DFT results

| Compound | Symmetry | System | Method | Remark | Result |
|---|---|---|---|---|---|
| Si2ON2 | Cmc21 | B on O's site | DD-RSH-CAM | the host's gap may be too wide | transition level above valence band (-1/-2) 6.38 eV; transition level below conduction band (-1/-2) 1.74 eV |
| Nb on Mo's site beside O on Se's site in free-standing monolayer 2H-MoSe2 | - | - | HSE06 hybrid DFT | such values missed their lab check | transition level above valence band (0/-1) 0.66 eV; transition level below conduction band (0/-1) 1.32 eV; transition level relative to the vacuum level (0/-1) -5.06 eV |